DFT results

Task: estimate the r²SCAN+rVV10 result for a surface W atom (bonded to 10 W, and to 2 C and Ru of the adsorbate; 0.1 Å above the adsorbate-free surface's top heavy atom) beside intact adsorbed Ru(EtCp)2 on bare W(110) (coverage 0.88 per nm²) (remark: partly dissociated, with a bond stretched by over 18%).
Answer: lower end of the W–W bond-length range 2.75 angstrom, d$_{max}$(W–W) 3.21 angstrom, minimum W–C bond distance to the adsorbed species 2.41 angstrom, longest W–C bond length to the adsorbate 2.47 angstrom and W(surface)-Ru(adsorbate) bond distance 2.87 angstrom